DFT results

1. ZnHg2Cd2Te5 (space group I-4m2), substitutional arsenic on the tellurium site (As_Te) (next to 4 Hg), doped with 4% arsenic: r²SCAN lattice constant a 4.542 Å, lattice constant c 32.56 Å, mean distance from the doped site to its 4 nearest neighbours 2.567 Å, change in volume per atom -1.070 %
2. rhombohedral Al8Mn5, substitutional iridium on the aluminum site (Ir_Al) (next to 9 Al and 3 Mn), 1 out of 16: r²SCAN (remark: doubtful: the cells may be in different spin or electronic states, so their differences needn't come from the stated change) lattice constant a 12.63 Å, lattice constant c 7.977 Å, mean distance from the doped site to its 12 nearest neighbours 2.634 Å, change in volume per atom -1.334 %
3. PtSnS2Se2, isolated sheet: HSE06 lattice constant a 3.677 Å, lattice constant b 6.342 Å, height between the outermost atoms 2.878 Å
4. AlLa2Mg (space group P4/mmm): r²SCAN lattice constant a 3.847 Å, lattice constant c 8.010 Å, density 4.611 g/cm³, mean distance to the nearest neighbour 3.337 Å, shortest distance between two atoms 3.295 Å